| Crystal | Space group | System | Method | Remark | Result |
|---|---|---|---|---|---|
| MoPd3 | I4/mmm | (100) surface, 3.8 Å film | r2SCAN meta-GGA | - | density of states within about 0.2 eV of the Fermi level 1.088 states/eV per atom |
| MoVSe2Te2 | P3m1, no. 156 | Cr_V, 1/4 substitution | r2SCAN meta-GGA | doubtful: it includes the strain energy of another functional's geometry | substitution energy 0.91 eV |
| LaRhSi2 | C2/c | - | vdW-DF2 | - | density of states within about 0.4 eV of the Fermi level 0.552 states/eV per atom |
| Pb4At7I | Cm, no. 8 | - | r2SCAN meta-GGA | - | hole mass (harmonic mean over directions) 0.600 m_e |
| Pt2Ni2GeSi | P4mm | Co substituting for Ni, 1 in 8 | HSE06 hybrid DFT | - | substitution energy 0.88 eV |
| Pd8CuGe2 | Immm | (001) surface, 17.2 Å film | HSE06 hybrid DFT | doubtful: it includes the strain energy of another functional's geometry | surface energy 1.40 J/m² |
| SrMgPd5P2 | P4/mmm, no. 123 | As_P, 1/8 substitution | optPBE-vdW | - | substitution energy 0.44 eV |
| Ru2Ni3Si5 | Cmmm, no. 65 | - | HSE06 hybrid DFT | - | volume 11.5 Å³ per atom |